Computed values

Compound & Symmetry & System & Method & Density of states within about 0.4 eV of the Fermi level [states/eV per atom] \\
\hline
Nb$_{10}$Mo intermetallic & C2/m, #12 & neutral niobium vacancy (V$_\text{Nb}$) (site 2 of 5), 33-atom host supercell & HSE06 hybrid DFT & 1.046 \\
barium gold zinc phosphide (Ba$_3$Au$_2$Zn$_2$P$_4$) & P$\bar{3}$m1, #164 & - & optPBE-vdW & 0.179 \\